Simulation summary

| Compound | Symmetry | System | Method | Remark | Result |
|---|---|---|---|---|---|
| CsKIn2Pb2 | P4mm | neutral K vacancy, 24-atom cell | r2SCAN+rVV10 | doubtful | density of electronic states g(E) within roughly 0.4 eV on either side of the Fermi level 0.317 states/eV per atom |
| InAg3Au | R3m | - | HSE06 | - | calculated bandgap 0.00 eV |
| TaTi2C2N(10-10) slab | P-3m1 | 8.0-Å-thick slab | WC | - | WF 3.72 eV |
| TaZr2Hf2S10 | P-3m1 | neutral interstitial oxygen, 45-atom cell, chemical potentials of the pure elements | HSE06+D3(BJ) | doubtful: it includes the strain energy of another functional's geometry | E_form -0.70 eV |
| HgCd4S2Se3 | Cm | - | Stillinger-Weber (force field) | - | G_VRH 31.69 GPa; Hill-averaged Young's modulus 80.17 GPa; Poisson's ratio (Hill) 0.265; polycrystalline longitudinal sound velocity 4.084 km/s; vt (polycrystal) 2.309 km/s; elastic Debye temperature θD 256.2 K |
| AlGa3La3 | P-1 | neutral aluminum-on-gallium antisite defect (next to 1 Al and 1 Ga), 28 atoms per supercell | r2SCAN | - | density of electronic states g(E) within roughly 0.4 eV on either side of the Fermi level 0.650 states/eV per atom |
| UTcC2 | Pnma | (001) surface, 11.0 Å film | r2SCAN | - | average nearest-neighbor distance 2.112 Å; vertical distance between the film's topmost and bottommost nuclei 10.28 Å; minimum interatomic distance 1.901 Å |
| MoTi4C5 | R-3m | titanium-site zirconium (site 1 of 2), dopant: Zr, 8.33% | r2SCAN | - | unit cell dimension a 3.077 Å; c 37.90 Å; average distance from the dopant site to its 6 nearest neighbors 2.247 Å; relative variation of the volume per atom 2.007 % |